| Crystal | Space group | System | Theory | Result | measured |
|---|---|---|---|---|---|
| ZnScAlO4 | R3m, #160 | - | DFT (r2SCAN) | calculated density 4.42 g cm⁻³ | - |
| SrCaZr2O6 | P42mc | - | DFT (r2SCAN) | calculated density 5.02 g cm⁻³; crystal binding energy relative to isolated atoms 6.82 eV/atom | - |
| NH4NaI2 | F-43m, #216 | - | r2SCAN+rVV10 | calculated band gap Eg 3.4 eV | - |
| LaBeN2 | Immm | - | r2SCAN with spin-orbit coupling | signed inversion gap at the r2SCAN level (positive if normal, negative if inverted) -0.47 eV | - |
| IrSi3P3 | Cm, #8 | - | r2SCAN+rVV10 | calculated density 5.28 g cm⁻³; energy relative to competing phases -111 meV per atom; crystal binding energy relative to isolated atoms 5.20 eV/atom | - |
| Li3Lu(BO3)2 | P-3 | - | DFT (r2SCAN) | net spin moment 0.0 μB per atom | - |
| Th3V2N6 | I4/mmm | - | DFT (r2SCAN) | highest magnetic moment on any atom 0.67 Bohr magnetons; Js 0.00 T; absolute DOS spin polarization at EF 0.0 %; ferromagnetic stabilization energy relative to the lowest competing magnetic order -17.7 meV per magnetic atom | - |
| columbite TiO2 | - | - | r2SCAN, of the electrons alone, at long wavelengths | birefringence magnitude 0.241 | TiO2 (rutile, P42/mnm): size of the birefringence 0.287 (at 589 nm) |
| NaTeO3 | R3, #146 | - | DFT (r2SCAN) | ΔHf -1.3 eV/atom | - |
| Ca2AsCl | R-3m, #166 | - | G0W0 with spin-orbit coupling | calculated band gap Eg 2.6 eV | - |
| LaIrS6 | R-3, #148 | - | hybrid DFT (HSE06) | calculated smallest direct gap 1.91 eV | - |
| LaCuSb2 | P4/nmm, #129 | - | r2SCAN+rVV10 | current spin polarization P (majority minus minority) 0.0 % | - |
| AlGeO(BO3) | Pnma, #62 | compare: mixture | DFT (PBEsol) | V_PBEsol 10.99 Å³ per atom; formation energy calculated with the PBEsol functional -2.357 eV/atom | - |
| LaReCN2 | P4/mmm, #123 | - | DFT (r2SCAN) | ΔHf -0.4 eV/atom | - |
| TiRuIrIn | P42/mmc, #131 | - | r2SCAN with the coupling to phonons | electronic specific heat coefficient γ calculated with r2SCAN 1.63 mJ/(mol K²) | - |
| RbCo2As2 | I4/mmm | - | phonons alone in r2SCAN, at 300 K | electron λ_mfp (300 K, r2SCAN) 11.2 nm | - |